Calculated properties

crystal & case & method & shortest distance from the molecule's W to the surface's Ru [Å] & shortest distance from the molecule's Cl to the surface's Ru [Å] & elongation of the molecule's most stretched W-Cl bond on adsorption [%] & net Bader charge of the adsorbed molecule [e] \\
\hline
bare Ru(0001) & WCl5 adsorbed, 1.01 nm² cell & r2SCAN+rVV10 & 2.47 & 2.40 & 14 & -0.90 \\